{"formula": "amorphous InGaZnO₄ generated with a cooling rate of 3 K/ps", "case": "O atom (bonded to 2 In, 1 Ga and 1 Zn; 3.86 Å from the defect) (the lower in coupling of 2 such) at interstitial H (charge +1; as a hydroxyl; nearest metals Ga at 2.3 Å, Ga at 2.4 Å, In at 2.6 Å, Ga at 3.0 Å and Ga at 3.0 Å)", "xc": "LAK on r2SCAN geometries", "remark": "such values missed their lab check; a learned potential made the glass", "C_Q (e²qQ/h) of ¹⁷O [MHz]": -2.48}